DFT results

At the r2SCAN + T-matrix and Boltzmann transport level, Er incorporated on the Mg sublattice (ErMg) in MgO (q = +1, no scattering by free electrons or holes) (remark: this method missed its lab check on dopants that give free carriers; the defect's scattering is probably a little low) shows a lattice thermal conductivity at 300 K for a defect concentration of 1 × 10¹⁷ cm⁻³ of 53.7 W/(m·K), a 300 K lattice thermal conductivity at a defect density of 1E18 cm-3 of 53.4 W/(m·K), a phonon contribution to the thermal conductivity at 300 K with 1 × 10¹⁹ defects per cm³ of 50.4 W/(m·K), a 300 K lattice thermal conductivity at a defect density of 1E20 cm-3 of 36.8 W/(m·K) and a phonon thermal conductivity at 300 K and a defect density of 1 × 10²¹ cm⁻³ of 14.4 W/(m·K).

According to DFT (r2SCAN), an In atom (with a share of the trapped electrons; neighbours O at 2.08, 2.22, 2.26 and 2.29 Å; nearest metal In at 2.88 Å; 1.91 Å from the defect) at an O vacancy (charge 0; the missing O was bonded to 3 In and 1 Ga; nearest metals In at 1.9 Å, In at 2.2 Å, In at 2.5 Å, Ga at 3.1 Å and Ga at 3.5 Å) in amorphous In-Ga oxide (In:Ga = 3:1) (remark: a learned potential made the glass; it may ionize in a larger cell; includes a lasting rearrangement of the glass) has a change in atomic-sphere s occupancy Δns (same atom, with the defect minus without) of 0.09.